| formula | system | theory | remark | thermodynamic threshold energy at 0 K [eV] |
|---|---|---|---|---|
| the gas-phase dissociative ionization e⁻ + VF → V + F⁺ + 2 e⁻ | - | ωB97M-V//ωB97X-D3(BJ) | not checked against measurements; a ground state's spin is unsure | 22.98 |
| gas-phase ion-pair dissociation e⁻ + SiH(OSiH3) → Si(OSiH3)⁺ + H⁻ + e⁻ | - | ωB97M-V//ωB97X-D3(BJ) | not checked against measurements | 8.48 |
| gas-phase dissociative ionization e⁻ + LaCl2(SMe) → LaCl2 + SMe⁺ + 2 e⁻ | - | PBE0-D3(BJ)//ωB97X-D3(BJ) | not checked against measurements | 12.78 |
| the gas-phase ion-pair formation e⁻ + CCl2I2 → CClI2⁺ + Cl⁻ + e⁻ | - | PBE0-D3(BJ)//ωB97X-D3(BJ) | not checked against measurements | 6.86 |
| the gas-phase ion-pair formation e⁻ + Rh(EtCp)(C2H4)2 → Rh(C2H4)2⁺ + EtCp⁻ + e⁻ | - | r2SCAN-D4//ωB97X-D3(BJ) | not checked against measurements; a ground state's spin is unsure | 8.65 |
| gas-phase dissociative ionization e⁻ + toluene → C7H7⁺ (SMILES Cc1[c]cccc1) + H + 2 e⁻ | - | B2GP-PLYP-D3(BJ)//ωB97X-D3(BJ) | this method's mean absolute error is over its lab check's limit | 12.66 |
| gas-phase ion-pair formation e⁻ + PH2(OEt) → PH(OEt)⁺ + H⁻ + e⁻ | - | B2GP-PLYP-D3(BJ)//ωB97X-D3(BJ) | not checked against measurements | 10.37 |
| the gas-phase dissociative electron attachment e⁻ + MoO2Cl2 → MoOCl2⁻ + O | - | B2GP-PLYP-D3(BJ)//ωB97X-D3(BJ) | not checked against measurements | 4.33 |
| gas-phase dissociative ionization e⁻ + Si(iPr)F3 → SiF3⁺ + iPr + 2 e⁻ | - | CCSD(T)//ωB97X-D3(BJ) | not checked against measurements | 13.12 |
| gas-phase dissociative electron attachment e⁻ + Si(OtBu) → Si + OtBu⁻ | - | ωB97M-V//ωB97X-D3(BJ) | not checked against measurements | 2.85 |
| electron-impact dissociative attachment of MoFCl gas forming MoF and Cl⁻ | - | PBE0-D3(BJ)//ωB97X-D3(BJ) | not checked against measurements | 0.52 |
| electron-impact cracking of InF2(NH2) gas to InF2⁺ + NH2 + 2e⁻ | - | ωB97M-V//ωB97X-D3(BJ) | not checked against measurements | 11.90 |
| the gas-phase dissociative electron attachment e⁻ + TiCl3(OPh) → TiCl2(OPh) + Cl⁻ | - | B2GP-PLYP-D3(BJ)//ωB97X-D3(BJ) | not checked against measurements | 0.62 |
| e + GaHBr → Br + GaH+ + 2e (dissociative ionization, gas phase) | - | B2GP-PLYP-D3(BJ)//ωB97X-D3(BJ) | not checked against measurements | 10.75 |
| gas-phase dissociative ionization e⁻ + ZrCpBr2 → ZrBr2 + Cp⁺ + 2 e⁻ | - | PBE0-D3(BJ)//ωB97X-D3(BJ) | not checked against measurements | 12.97 |
| electron-impact cracking of MoCl2(OH) gas to MoCl2⁺ + OH + 2e⁻ | - | r2SCAN-D4//ωB97X-D3(BJ) | not checked against measurements | 12.79 |
| the gas-phase ion-pair formation e⁻ + Al(acac)2 → Al(acac)⁺ + acac⁻ + e⁻ | acac: acetylacetonato | r2SCAN-D4//ωB97X-D3(BJ) | not checked against measurements | 8.93 |
| e + ZrCl2(NH2) → Cl + ZrCl(NH2)+ + 2e (dissociative ionization, gas phase) | - | B2GP-PLYP-D3(BJ)//ωB97X-D3(BJ) | not checked against measurements | 12.00 |
| gas-phase electron-impact dissociative ionization SnHBr2 + e⁻ → H⁺ + SnBr2 + 2e⁻ | - | ωB97M-V//ωB97X-D3(BJ) | not checked against measurements | 14.57 |
| gas-phase dissociative electron attachment e⁻ + V(O)Me2 → V(O)Me⁻ + CH3 | - | r2SCAN-D4//ωB97X-D3(BJ) | not checked against measurements | 1.35 |
| gas-phase dissociative ionization e⁻ + InMe(hfac) → In(hfac) + CH3⁺ + 2 e⁻ | hfac: hexafluoroacetylacetonato | r2SCAN-D4//ωB97X-D3(BJ) | not checked against measurements | 10.81 |
| the gas-phase dissociative ionization e⁻ + BCl2(AsH3) → BCl(AsH3)⁺ + Cl + 2 e⁻ | - | ωB97M-V//ωB97X-D3(BJ) | not checked against measurements | 11.13 |
| gas-phase dipolar dissociation e⁻ + CoCl → Co⁺ + Cl⁻ + e⁻ | - | PBE0-D3(BJ)//ωB97X-D3(BJ) | not checked against measurements; the double hybrid and the other functionals disagree | 7.98 |
| the gas-phase ion-pair formation e⁻ + W(CO)4(SMe2) → W(CO)3(SMe2)⁻ + CO⁺ + e⁻ | - | ωB97M-V//ωB97X-D3(BJ) | not checked against measurements | 14.91 |